{"compound": "SrCaNBr", "space_group": "R-3m", "method": "r²SCAN+D3(BJ)", "mean electronic relative permittivity": 4.574, "long-wavelength refractive index (mean over directions)": 2.139, "birefringence (extraordinary less ordinary index)": -0.045}
{"compound": "ZrSn3O8", "space_group": "No. 121", "method": "DFT-PBEsol", "mean electronic relative permittivity": 5.392, "long-wavelength refractive index (mean over directions)": 2.322, "birefringence (extraordinary less ordinary index)": -0.076}
{"compound": "TlScF6", "space_group": "No. 148", "system": "uniaxial strain ε = +3.6% along [0001]", "method": "DFT (r2SCAN)", "mean electronic relative permittivity": 2.480, "long-wavelength refractive index (mean over directions)": 1.575}
{"compound": "Li4AuNI2", "space_group": "No. 71", "method": "PBEsol+U", "remark": "doubtful", "mean electronic relative permittivity": 5.521, "long-wavelength refractive index (mean over directions)": 2.350}
{"compound": "Ba2AlTaO6", "space_group": "Fm-3m", "method": "DFT (LDA)", "mean electronic relative permittivity": 4.693, "long-wavelength refractive index (mean over directions)": 2.166, "birefringence (extraordinary less ordinary index)": 0.000}
{"compound": "gallium orthovanadate (GaVO4)", "space_group": "No. 63", "method": "PBEsol+U", "mean electronic relative permittivity": 4.449, "long-wavelength refractive index (mean over directions)": 2.109}
{"compound": "magnesium dicarbide (MgC2)", "space_group": "No. 136", "method": "DFT (r2SCAN)", "mean electronic relative permittivity": 3.907, "long-wavelength refractive index (mean over directions)": 1.977, "birefringence (extraordinary less ordinary index)": -0.157}
{"compound": "Tl2ZrCl4Br2", "space_group": "No. 12", "method": "DFT-PBEsol", "mean electronic relative permittivity": 4.287, "long-wavelength refractive index (mean over directions)": 2.071}
{"compound": "Na3In3Se4S2", "space_group": "No. 12", "method": "DFT (r2SCAN)", "mean electronic relative permittivity": 6.122, "long-wavelength refractive index (mean over directions)": 2.474}
{"compound": "Mg3Te2S", "space_group": "Cc", "system": "at 1.5 GPa", "method": "DFT (LDA)", "mean electronic relative permittivity": 5.316, "long-wavelength refractive index (mean over directions)": 2.306}
{"compound": "ordered Rb0.5K0.5Ba0.5Sr0.5I3", "space_group": "No. 146", "method": "DFT-PBEsol", "mean electronic relative permittivity": 3.167, "long-wavelength refractive index (mean over directions)": 1.780, "birefringence (extraordinary less ordinary index)": -0.004}
{"compound": "CZSiS (Cu2ZnSiS4)", "space_group": "No. 31", "system": "biaxially strained by +1.5% in the (001) plane", "method": "DFT-PBEsol", "remark": "doubtful", "mean electronic relative permittivity": 7.685, "long-wavelength refractive index (mean over directions)": 2.772}